CsK2BiF6 in Pmmm | HSE06 | magnetic moment per atom 0.00 μ_B/atom
SnPSeS2 in #7, wavelength: 2090 | at 2090 nm, r²SCAN carried to HSE06's gap by Miller's rule | maximum phase-matched effective nonlinear coefficient at 2090 nm 10.86 pm/V | squared phase-matched non-linear coefficient over refractive index cubed at 2090 nm 5.42 pm²/V² | powder SHG coefficient at 2090 nm 27.39 pm/V | maximum SHG coefficient d for parallel pump and harmonic polarizations at 2090 nm 46.50 pm/V